Compound & Symmetry & Case & Method & Remark & Result & lab value \\
\hline
La$_{2}$SH$_{4}$ & R$\bar{3}$m & lattice parameters set to Ac$_{2}$SH$_{4}$ values & r2SCAN+SOC & - & computed lowest direct bandgap 2.411 eV & - \\
Au$_{6}$ZrSc & P4/mmm & - & PET-OMat-S (machine-learned potential) & - & E$_{f}$ -0.37 eV/atom & - \\
Ag$_{5}$Ba$_{2}$AsSe$_{5}$S & Cm & - & HSE06 & doubtful: it includes the strain energy of another functional's geometry & E$_{f}$ -0.73 eV/atom & - \\
VMo$_{2}$Ti & F$\bar{4}$3m & - & LDA & - & DOS within ~0.2 eV of E$_{F}$ 1.305 states/eV per atom; ⟨v$_{F}$⟩ 4.333 10⁵ m/s; Drude plasma energy ħω_p averaged over directions 7.244 eV; ρ × λ (directional average) 4.871 10⁻¹⁶ Ω m² & - \\
K$_{2}$PBr$_{5}$ & I4mm & - & r2SCAN+D3(BJ) & doubtful & hole effective mass (harmonic mean over directions) 1.641 mₑ & - \\
ordered GeS$_{0.5}$Se$_{0.5}$Te & P3m1, no. 156 & - & rVV10 & - & calculated density 5.501 g cm⁻³; avg. NN distance r$_{NN}$ 2.744 angstrom; unit cell dimension a 3.630 angstrom; c 13.53 angstrom; mean first-shell distance at the Ge site 2.735 angstrom & - \\
Bi$_{6}$In$_{3}$CaSr$_{2}$ & C2/m & - & PET-MAD-S 1.6 (machine-learned potential) & - & volume 30.8 Å3/atom & - \\
Sc$_{2}$Se$_{3}$ (scandium(III) selenide) & Pnma & +4.5% biaxial strain in (001), no Poisson relaxation & HSE06 & - & computed band gap E$_{g}$ 1.21 eV & unstrained Sc2Se3 (Fddd): band gap 2.13 eV \\
In$_{2}$Ni & Fm$\bar{3}$m & - & SevenNet-l3i5 (machine-learned potential) & - & E$_{f}$ -0.11 eV/atom & - \\
Al$_{4}$Cr & Im$\bar{3}$m & - & MACE-MPA-0 (machine-learned potential) & - & volume 18.2 Å3/atom & - \\
ZnPdNiIn & F-43m & - & SOGGA11 & - & DOS within ~0.2 eV of E$_{F}$ 0.521 states/eV per atom; ⟨v$_{F}$⟩ 6.885 10⁵ m/s & - \\
Ga$_{4}$Ta$_{2}$Sc & I4/mmm & - & optB88-vdW & - & DOS within ~0.2 eV of E$_{F}$ 0.406 states/eV per atom & - \\
Li$_{4}$HF$_{3}$ & Pm$\bar{3}$m & - & AM05 & - & volume 8.2 Å3/atom & - \\
Fe2Zn2OSe3 & C222 & on the lattice of Fe2Zn2OTe3 & HISS & doubtful: it relaxed to a cell whose proportions differ from the given one's by over 8% & net spin moment 0.00 μB/atom & - \\
InAuHf & Cmcm & - & r2SCAN & - & E$_{f}$ -0.39 eV/atom & - \\
MgZr2Rh & P4mm & +1.5% uniaxial strain along [110], other dimensions held & HSE06 & without LO-TO splitting & highest optical phonon frequency at Γ 280 cm⁻¹ & - \\
FH$_2$RbSr & P4/mmm & fixed RbCaH$_2$F cell & WC & - & computed lowest direct bandgap 2.011 eV & - \\
InSc$_{3}$N$_{4}$ & Pm$\bar{3}$m & uniaxially strained by -2% along [111] & HSE06 & - & computed lowest direct bandgap 1.648 eV & - \\
ScNbO4 & Cmc21 & - & r2SCAN & doubtful & electron band mass 1.56 mₑ & - \\
AgGaY$_{2}$ & Fm$\bar{3}$m & - & r2SCAN & - & DOS within ~0.2 eV of E$_{F}$ 0.619 states/eV per atom; ⟨v$_{F}$⟩ 3.274 10⁵ m/s; Drude plasma energy ħω_p averaged over directions 3.157 eV; ρ × λ (directional average) 20.22 10⁻¹⁶ Ω m² & - \\
InGa2AlN2As2 & Cm & - & SevenNet-0 (machine-learned potential) & doubtful: it relaxed to a cell whose proportions differ from the given one's by over 8% & E$_{f}$ -0.25 eV/atom & - \\
PbSi$_{3}$ & P$\bar{4}$m2 & - & r2SCAN & metallic, and in good metals electrons carry most of the heat; the lattice part leaves out scattering by electrons, so may be too high & minimum optical phonon frequency ω$_{min}$ at the Γ point (imaginary modes negative) 85.62 cm⁻¹; orientation-averaged phonon thermal conductivity at 300 K 40.22 W m⁻¹ K⁻¹; κ$_{ph}$(300 K) perpendicular to the c axis 45.19 W m⁻¹ K⁻¹; Tr(κ$_{L}$)/3 at 300 K with zero isotopic mass variance 41.54 W m⁻¹ K⁻¹ & - \\
NaBaAgPbSe4 & I-4 & - & HISS & - & electron band mass 0.31 mₑ & - \\
LaC & I-43m & - & SevenNet-0 (machine-learned potential) & - & E$_{f}$ 0.59 eV/atom & - \\